Simulation summary

- SbI2Cl7 in #2: Slack's formula on optB86b-vdW's elastic constants κL (Slack, 300 K) 0.1 W/m-K